{"compound": "Ag at the Σ9 (111)/(-1-15)[1-10] asymmetric tilt grain boundary in fcc Cu", "system": "1.0 at/nm² of solute", "method": "r²SCAN", "remark": "this method missed its lab check; a lower structure may exist", "ΔE_seg of the lowest-energy segregation site vs. the most stable bulk Cu site (negative = favourable) [eV]": -0.44}